First-principles data

Al2O3/SiO2 on Si(001), O atom (bonded to 1 Si at 1.57 Å and 1 Al at 1.71 Å with an angle of 153°; 0.4 Å into the amorphous Al2O3 from the SiO2/Al2O3 interface nearest the channel's upper face) in a stack by PBEsol ΔSCF on HSE06 geometries (remark: atoms' shifts narrowly missed their lab check; one small model of the interface; includes this model's interface dipole) => O 1s binding energy shift with respect to the average peak position within the amorphous SiO2 on the upper surface of the channel -0.41 eV, ΔE_init(O 1s) relative to the mean binding energy inside the a-SiO2 on the channel's upper face -0.49 eV, total minus initial-state O 1s core-level shift, both relative to the mean line inside the amorphous SiO2 on the channel's upper face 0.08 eV
fluorinated wurtzite ZnO(10-10), with 11.9 F per nm², surface Zn atom (bonded to 3 F and O, and to Cl of the adsorbate; 1.4 Å below the adsorbate-free surface's top heavy atom; Zn-F 1.93 to 2.13 Å, Zn-O 2.05 Å, Zn-adsorbate Cl 2.30 Å) beside reacted HfCl4 (split into Cl3Hf (on F, O and Zn) and Cl (on Zn)), coverage 0.75 × 10¹⁴ cm⁻² by HSE06 ΔSCF on r2SCAN+rVV10 geometries (remark: its lab check passed, but had no case like this; the surface is metastable, as it has a lower form; other products may be lower) => Zn 2p3/2 binding energy shift relative to the substrate peak 1.10 eV